First-principles data

[r²SCAN] Fe3Si (No. 225), at 10 GPa: net magnetization = 1.56 μ_B/atom; vs experiment: Fe3Si (D0_3 (AlFe3 type), Fm-3m) at ambient pressure: saturation moment per atom 1.21 μB (6.5 K)
[GGA-PBEsol] KNaFeF4 (No. 38), on the lattice of KNaMnF4: net magnetization = 0.00 μ_B/atom